Calculated properties

| crystal | system | functional | remark | Voronoi spin population of the atom [electrons] |
|---|---|---|---|---|
| m-hafnium(IV) oxide | pair made of Hf-site Ti and Hf-site Al, charge 0, spin 1/2, about C1 symmetry, nucleus: O with 1 Ti at 1.89 Å and 2 Hf at 2.12 to 2.21 Å, 2.65 Å from the atom with the most spin | r²SCAN on HSE06 geometries | a lower, rearranged state exists | 0.055 |
| 4H-carborundum | Si-site Ca, 4H polytype, charge 0, spin 1, on the quasi-cubic site of Si, about Cs symmetry, nucleus: Si with 4 C at 1.87 to 1.89 Å, 4.49 Å from the atom with the most spin, mean of 2 alike | PBEsol on HSE06 geometries | - | 0.009 |